{"compound": "MoCr2W3N6", "space_group": "#146", "method": "DFT (r2SCAN)", "density of states within about 0.4 eV of the Fermi level [states/eV per atom]": 0.596}
{"compound": "Ti2CN", "space_group": "#166", "system": "vanadium atom occupying a titanium lattice site, 1 out of 14", "method": "DFT (PBEsol)", "density of states within about 0.4 eV of the Fermi level [states/eV per atom]": 0.331}
{"compound": "CuLaBaBO5", "space_group": "#100", "system": "silver atom occupying a copper lattice site, 1 out of 4", "method": "r²SCAN+D3(BJ)", "density of states within about 0.4 eV of the Fermi level [states/eV per atom]": 0.083}
{"compound": "Li2NbO2", "space_group": "P-3m1", "method": "DFT (PBEsol)", "density of states within about 0.4 eV of the Fermi level [states/eV per atom]": 0.193}
{"compound": "MnTe", "space_group": "#164", "system": "-3% biaxial strain in the (0001) plane", "method": "DFT (PBEsol)", "density of states within about 0.4 eV of the Fermi level [states/eV per atom]": 0.207, "largest spin moment on one atom [μB]": 4.018, "observed": "unstrained MnTe (NiAs type, P63/mmc): ordered moment = 5 μB (for Mn)"}
{"compound": "Mo2WTaP4", "space_group": "#25", "method": "DFT (LDA)", "density of states within about 0.4 eV of the Fermi level [states/eV per atom]": 0.382}
{"compound": "MoTaS4", "system": "sheet", "method": "DFT (PBE)", "density of states within about 0.4 eV of the Fermi level [states/eV per atom]": 0.430}
{"compound": "Ga4Mn", "space_group": "#229", "system": "neutral gallium vacancy, supercell of 30 atoms", "method": "optB88-vdW", "density of states within about 0.4 eV of the Fermi level [states/eV per atom]": 0.309, "net spin moment of the cell [μB]": 0.000, "largest spin moment on one atom [μB]": 0.913}
{"compound": "SnCoTh", "space_group": "#189", "method": "DFT (PBEsol)", "density of states within about 0.4 eV of the Fermi level [states/eV per atom]": 0.536}
{"compound": "MoWCr2N4", "space_group": "#156", "system": "titanium atom occupying a molybdenum lattice site, 1 out of 4", "method": "TPSS", "density of states within about 0.4 eV of the Fermi level [states/eV per atom]": 0.570}
{"compound": "HfGe", "space_group": "#164", "system": "arsenic atom occupying a germanium lattice site, As doping level: 5.56%", "method": "DFT (PBE)", "density of states within about 0.4 eV of the Fermi level [states/eV per atom]": 0.660}
{"compound": "TiTaN2", "space_group": "#174", "system": "bismuth atom occupying a tantalum lattice site (3-fold site), Bi doping level: 16.7%", "method": "PW91", "density of states within about 0.4 eV of the Fermi level [states/eV per atom]": 0.404}
{"compound": "ordered Ta0.4Nb0.6N", "space_group": "#187", "system": "oxygen atom occupying a nitrogen lattice site (site 3 of 3), O doping level: 20%", "method": "DFT (PBE)", "density of states within about 0.4 eV of the Fermi level [states/eV per atom]": 0.280}
{"compound": "FeB-type TiSi", "space_group": "#62", "system": "neutral titanium vacancy, supercell of 32 atoms", "method": "DFT (PBEsol)", "density of states within about 0.4 eV of the Fermi level [states/eV per atom]": 0.500}
{"compound": "WC-type NbN", "space_group": "#187", "system": "neutral interstitial hydrogen, supercell of 36 atoms", "method": "PW91", "density of states within about 0.4 eV of the Fermi level [states/eV per atom]": 0.098}
{"compound": "W3Hf3C5N", "space_group": "#157", "method": "DFT (LDA)", "density of states within about 0.4 eV of the Fermi level [states/eV per atom]": 0.490, "energy of mixing from HfWN2 and HfWC2 in the P-6m2 structure [meV/atom]": -36.49}